3C-SiC (space group F-43m), Si-site Cu, 3C polytype, charge -1, spin 1, about C3v symmetry, nucleus: Si with 4 C at 1.82 to 1.90 Å, 3.03 Å from the atom with the most spin, mean of 3 alike by r²SCAN on HSE06 geometries (remark: the isotropic part lacks core polarization) => Si-29 contact hyperfine constant -5.39 MHz, anisotropic part b of the silicon-29 hyperfine interaction (where A∥ = a + 2b) -0.73 MHz
Mo (space group Im-3m), isolated [100] nanowire with a diameter of 1.95 nm, made, 60 atoms per repeat by r2SCAN => mean bond-length relaxation (d_relaxed − d_ideal)/d_ideal from the ideal cut -1.0 %, largest center-to-center distance between atoms across the nanowire 18.7 Å
amorphous In-Ga-Zn oxide (In:Ga:Zn = 3:2:1), O atom (neighbours Ga at 1.96 Å (which has 5 O), Zn at 1.97 Å (4 O), Zn at 2.04 Å (5 O), In at 2.32 Å (6 O)), defect-free, quenched sample 3, 1 eV broadening, energy scale calibrated to ZnO's measured peak by r²SCAN with half a core hole (remark: not checked against measurements; a learned potential made the glass) => O K-edge XAS peak cross-section (1st of 3 peaks) 0.93 Mb, σ_peak (O K-edge, 2nd of 3 peaks) 1.18 Mb, oxygen K-edge X-ray absorption cross section at peak 3 of 3 0.48 Mb
tetragonal TiSrO₃, Ti-site Ru, charge +1, spin 3/2, about C1 symmetry, nucleus: O with 1 Ru at 1.90 Å, 1 Ti at 2.09 Å and 2 Sr at 2.72 Å, 1.9 Å from the atom with the most spin by PBEsol on HSE06 geometries (remark: some of the distortion may be the host's own) => ¹⁷O hyperfine coupling (Axx + Ayy + Azz)/3 -1.52 MHz, anisotropic ¹⁷O hyperfine coupling constant b (A∥ = a + 2b) 5.09 MHz, ¹⁷O quadrupolar coupling constant CQ -3.67 MHz, site spin magnetisation (Voronoi-cell integration) 0.198 electrons
HF attack on a Ge(SiH₃)(OH)₂-SiH₃ cluster representing SiGe with Ge–Si bond rupture in aqueous medium, 2 further explicit waters, etchant at 1 mol/L, direct path with no adduct by ωB97M-V/SMD//B3LYP-D4 (remark: this method missed its lab check) => electronic energy of the pre-reaction complex with respect to the separated reactants -35.8 kJ/mol, electronic energy of the first transition state relative to the separated reactants (Ge-F forms, Ge-Si breaks and 2 H transfers) 106.4 kJ/mol, Eel(INT, bond broken, new group on the center) − Eel(separated reactants) 102.7 kJ/mol, electronic energy of TS2 (2 H transfers) relative to the separated reactants 105.5 kJ/mol, electronic energy of the product complex relative to the isolated reactants -68.7 kJ/mol
added Mo atom in a-La₂Si₂O₇, charge +4, Fermi level at mid-gap, mean over cells' lowest sites by r²SCAN+rVV10 on r²SCAN geometries (remark: not checked against measurements; a learned potential made the glass) => incorporation energy with respect to bulk Mo -0.02 eV, solution energy with a gas-phase Mo atom as reference -6.00 eV
a 6-atom Sb cluster on bare InP(110), lowest form found, unreacted with the surface by HSE06+D3(BJ)//r²SCAN+rVV10 (remark: the same calculation in r2SCAN+rVV10 missed its lab check) => −E_form per atom of the adsorbed cluster, relative to isolated adatoms (positive = stable) 0.94 eV, cluster binding energy per atom with respect to atoms in vacuum (> 0 if bound) 3.09 eV, dissociation energy into adsorbed 4-atom and 2-atom clusters 1.43 eV
B20 RuSi, interstitial K by r²SCAN with HSE06 band edges (remark: an unsure finite-size correction; the carriers may be the host's own; a lower state may be missing; the guest may have taken a host atom's site; spin-orbit coupling matters here, and is left out; this method missed its lab check) => ε(0/1+) − Ev 0.41 eV, Ec − ε(0/1+) 0.33 eV